First-principles data

* α-cristobalite SiO2(101) surface with 4.9 single silanol groups per nm², band of the Si-O stretch of OH bonded to Si (2 modes per cell) at the reacting site after the step Hf-O-H* + GaMe3 → Hf-O-GaMe2* + CH4 (earlier: HfCl4 binds at O-H and loses Cl as HCl, then H2O replaces the grafted group's Cl with OH, releasing HCl (three times)), 1.6 nm² cell: r2SCAN+rVV10 (remark: such values missed their lab check in r2SCAN+rVV10; the product may have lower forms) intensity-weighted mean harmonic frequency 949 cm^-1, vibrational wavenumber in the harmonic approximation with hydrogen exchanged for deuterium 954 cm^-1
* the reactant complex of the gas-phase oxidative addition Rh(C2H4)(acac) + CH3OH → RhH(C2H4)(CH3O)(acac), singlet; acac: acetylacetonate: PW6B95-D3(BJ)//ωB97X-D3(BJ) (remark: not checked against measurements) relative enthalpy ΔH at 298 K (isolated reactants taken as zero) -95.1 kJ/mol
* amorphous InZnO_x (In/Zn = 1/3), O atom (bonded to 3 In and 1 Zn; 3.85 Å from the defect) at interstitial H (charge +1; as a hydroxyl; nearest metals Zn at 2.4 Å, In at 2.5 Å, Zn at 2.5 Å, In at 2.6 Å and Zn at 3.0 Å): HSE06 on r2SCAN geometries (remark: such values missed their lab check; a learned potential made the glass; the sign means little, as η is near 1) NQCC C_Q for ¹⁷O -1.86 MHz
* amorphous GaZnO_x (Ga/Zn = 2/1), Zn atom (with a share of the trapped electrons; neighbours O at 1.95, 1.98 and 2.06 Å; nearest metal Ga at 2.31 Å; 2.45 Å from the defect) at interstitial H (charge -1; as a hydroxyl; nearest metals Zn at 2.2 Å, Zn at 2.5 Å, Ga at 2.5 Å, Ga at 2.7 Å and Ga at 2.7 Å): r2SCAN ΔSCF (remark: not checked against measurements; a learned potential made the glass; the structure isn't a minimum in HSE06; metals trap two of the electrons; includes a lasting rearrangement of the glass; without the cell's charged background, about 0.2 eV higher per unit of positive charge) Zn 2p core-level shift (CLS) from the mean Zn binding energy in the pristine film -0.40 eV
* ZnInGaO4 (R3m), Pt on In's site, ordered model, charge +1: HSE06 (partly with r2SCAN force constants) + T-matrix (remark: not checked against measurements; the defect's scattering is probably a little low; a charged defect's resonance can depend on the cell's size; the real, disordered material conducts heat much less well) frequency of the lowest phonon-scattering resonance, sharp or broad, determined from scattering phase shifts 2.6 THz
* HfO2 (tetragonal, P42/nmc, (100) orientation) between the Ta-terminated (111) faces of two TaN electrodes shorted together, 8 cation planes thick, clamped to the polar phase's lattice, pseudocubic indices, fourfold axis in the plane along the polar phase's long axis, rock-salt TaN strained to fit the film, abrupt single-domain model: PBEsol with a finer k-mesh on r2SCAN+rVV10 geometries (remark: not checked against measurements; an electrode reconstructed; an electrode reconstructed in the reference capacitor) energy relative to the same capacitor with the film in the polar phase 111 meV per formula unit
* slab model of the monoclinic ZrO2 (001) surface (P21/c, free-standing, 6 cation layers), 2×1 cell, bare, doped with 2 La for Zr and 1 O vacancy per 54 Å² cell, dopants in the outermost cation layer: LDA on r2SCAN+rVV10 geometries (remark: the same calculation in r2SCAN+rVV10 missed its lab check; includes a lasting rearrangement of the host; the doped film is only metastable with the dopants in the middle) energy change on moving La from the middle of the film to the given site (negative if favorable) -1.097 eV per La
* ZnO, Cu_Zn–Mg_Zn pair, charge 0, spin 1/2, about C1 symmetry, nucleus: O with 1 Cu at 1.89 Å and 3 Zn at 1.99 Å, 1.89 Å from the atom with the most spin: DFT-HSE06 ¹⁷O HFC principal value Aii (lowest in magnitude) -22.4 MHz, oxygen-17 hyperfine interaction tensor eigenvalue with the middle absolute value -22.5 MHz, largest-magnitude principal value of the ¹⁷O hyperfine tensor -73.3 MHz, core-polarisation term of the isotropic ¹⁷O HFCC 13.4 MHz
* amorphous Ga-Zn oxide (Ga:Zn = 5:1), O atom (bonded to 3 Ga at 1.83 to 1.92 Å) (the 3rd highest in coupling of 3 such), defect-free, quenched sample 6: DFT-r2SCAN (remark: such values missed their lab check; a learned potential made the glass) NQCC C_Q for ¹⁷O 4.39 MHz, electric-field-gradient (EFG) asymmetry η 0.52
* a 5-atom Nb cluster on bare ZrN(100), lowest form found, unreacted with the surface: DFT-PBEsol (remark: the same calculation in r2SCAN+rVV10 missed its lab check; the program warned about an electronic state) cluster binding energy per atom with respect to atoms in vacuum (> 0 if bound) 6.22 eV
* interstitial H near the GeO2/Ge(110) interface, 1.8 Å into the amorphous GeO2 from interface 2, bonded to 1 O at charge +1, bonded to 1 O at charge -1: TASK (remark: one site in one model; the H stays a proton, with its electrons on the stack's own atoms; its depth differs with its charge; the same calculation in HSE06 missed its lab check) defect effective U parameter centered on charge state 0 -0.26 eV
* GaN(10-10) with each topmost Ga capped by one OH and each topmost N by one H, etch step *Ga + *NH2 + HBr(g) → *Ga-Br + NH3(g) (HBr turning NH2 into NH3; once the site has reacted with 1 HBr), 0.99 nm² cell: rev-vdW-DF2//r2SCAN+rVV10 (remark: not checked against measurements; other bonds change too) E_rxn (non-interacting products minus non-interacting reactants) 0.03 eV, energy of reaction for the most favourable site examined, with reactants and products at infinite separation 0.06 eV